First-principles data

At the rev-vdW-DF2 level, the bond-breaking step CH₃CH(CH₃)OH* → CH₃C(CH₃)OH* + hydrogen adatom on rhodium (111) with a preadsorbed PF₃ density of 3.0 nm⁻² (lateral cell area: 1.01 nm²) shows a r(C···H) of the scissile bond in the transition structure of 1.53 Å, an abs(ν_imag) at the TS, rigid slab of 838 cm^-1, a q_Bader(ads) at the TS of 0.15 e and an E_ZPE(TS) − E_ZPE(IS) of -0.17 eV.

At the rev-vdW-DF2 level, bond cleavage in (CH₃)₃CNH₂* yielding CH₃C(CH₂)(CH₃)NH₂* and H* on the (110) facet of Mo after preadsorption of 2.3 C5H4Et per nm² (lateral cell area: 1.75 nm²) shows a r(C···H) of the scissile bond in the transition structure of 1.56 Å, an abs(ν_imag) at the TS, rigid slab of 1063 cm^-1, a q_Bader(ads) at the TS of -0.40 e and an E_ZPE(TS) − E_ZPE(IS) of -0.17 eV.

According to rev-vdW-DF2, the surface reaction CH₂CHCH(ads) + O(ads) → CH₂CHC(ads) + OH(ads) on Pt(111) has a r(C···H) of the scissile bond in the transition structure of 1.36 Å, a H···O distance in the TS geometry (bond making) of 1.29 Å, an abs(ν_imag) at the TS, rigid slab of 1581 cm^-1, a q_Bader(ads) at the TS of -0.63 e and an E_ZPE(TS) − E_ZPE(IS) of -0.15 eV.

At the rev-vdW-DF2 level, the CH₂OH* → CHOH* + H* step on Al-terminated D0₂₃-ZrAl₃(110) shows a r(C···H) of the scissile bond in the transition structure of 1.67 Å, an abs(ν_imag) at the TS, rigid slab of 1037 cm^-1, a q_Bader(ads) at the TS of -1.64 e and an E_ZPE(TS) − E_ZPE(IS) of -0.18 eV.

At the rev-vdW-DF2 level, the reaction Ni(dmap)2* → Ni(CH3N(CH3)CHCH(CH3)O)(dmap)* + H* on Ni/Si-terminated NiSi(111) precovered with 1.3 dmap per nm² (1.54 nm² cell, dmap: 1-dimethylamino-2-propoxide) (remark: further bonds break past the saddle) shows a r(C···H) of the scissile bond in the transition structure of 1.91 Å, an abs(ν_imag) at the TS, rigid slab of 402 cm^-1, a q_Bader(ads) at the TS of -1.55 e and an E_ZPE(TS) − E_ZPE(IS) of -0.20 eV.

At the rev-vdW-DF2 level, the reaction C6H6* → cyclo[CCHCHCHCHCH]* + H* on Si-terminated tetragonal WSi2(112) precovered with 14.5 Si per nm² (1.24 nm² cell) (remark: the search may have missed a lower arrangement of the layer) shows a r(C···H) of the scissile bond in the transition structure of 1.28 Å, an abs(ν_imag) at the TS, rigid slab of 87 cm^-1, a q_Bader(ads) at the TS of -0.49 e and an E_ZPE(TS) − E_ZPE(IS) of -0.14 eV.

According to rev-vdW-DF2, the bond-breaking step HCHO* → HCO* + hydrogen adatom on iridium (111) with a preadsorbed CH₂CHCH₂ density of 2.9 nm⁻² (lateral cell area: 1.03 nm²) (remark: the saddle is mainly another motion than the bond's breaking) has a r(C···H) of the scissile bond in the transition structure of 1.17 Å, an abs(ν_imag) at the TS, rigid slab of 140 cm^-1, a q_Bader(ads) at the TS of -0.50 e and an E_ZPE(TS) − E_ZPE(IS) of -0.06 eV.

According to rev-vdW-DF2, CH₂CHCH₂* → CH₂CCH₂* + H* on Ni-precovered, Si-terminated NiSi₂(111) (15.6 Ni/nm²) (lateral cell area: 1.15 nm²) has a r(C···H) of the scissile bond in the transition structure of 1.92 Å, an abs(ν_imag) at the TS, rigid slab of 427 cm^-1, a q_Bader(ads) at the TS of -0.47 e and an E_ZPE(TS) − E_ZPE(IS) of -0.17 eV.

At the rev-vdW-DF2 level, the reaction chd* → cyclo[CH2CHCHCHCHCH]* + H* on Ru(0001) precovered with 1.3 dmbd per nm² (1.59 nm² cell, chd: 1,3-cyclohexadiene, dmbd: 2,3-dimethylbutadiene) shows a r(C···H) of the scissile bond in the transition structure of 1.36 Å, an abs(ν_imag) at the TS, rigid slab of 434 cm^-1, a q_Bader(ads) at the TS of -0.43 e and an E_ZPE(TS) − E_ZPE(IS) of -0.11 eV.

According to rev-vdW-DF2, cyclo[CH₂CH₂CH₂CH₂CH](ads) → cyclo[CH₂CH₂CH₂CHCH](ads) + H(ads) over Al/Cu-terminated θ-CuAl₂(101) has a r(C···H) of the scissile bond in the transition structure of 1.67 Å, an abs(ν_imag) at the TS, rigid slab of 726 cm^-1, a q_Bader(ads) at the TS of -0.74 e and an E_ZPE(TS) − E_ZPE(IS) of -0.16 eV.

At the rev-vdW-DF2 level, the reaction Co(EtCp)2* → Co(cyclo[C(CHCH3)CHCHCHCH])(EtCp)* + H* on Si-terminated CoSi2(111) precovered with 8.1 H per nm² (lateral cell area: 1.49 nm²) (remark: the layer has a lower arrangement that the search missed) shows a r(C···H) of the scissile bond in the transition structure of 2.04 Å, an abs(ν_imag) at the TS, rigid slab of 99 cm^-1, a q_Bader(ads) at the TS of -0.91 e and an E_ZPE(TS) − E_ZPE(IS) of -0.17 eV.

According to rev-vdW-DF2, the C₂H₂* → CHC* + H* step on ZrSi₂(021) with Si termination and axes c < a < b has a r(C···H) of the scissile bond in the transition structure of 1.53 Å, an abs(ν_imag) at the TS, rigid slab of 1098 cm^-1, a q_Bader(ads) at the TS of -2.08 e and an E_ZPE(TS) − E_ZPE(IS) of -0.18 eV.